Simulation summary

r2SCAN gives Al<sub>6</sub>PAs<sub>3</sub>Sb<sub>2</sub> [P-4m2, #115] (remark: without LO-TO splitting) a highest phonon wavenumber at q = 0 (without LO–TO splitting) of 414 1/cm. r2SCAN+D3(BJ)-ATM gives barium bismuth tantalum oxide (Ba<sub>2</sub>BiTaO<sub>6</sub>) [R-3, #148] (remark: without LO-TO splitting) a highest phonon wavenumber at q = 0 (without LO–TO splitting) of 781 1/cm.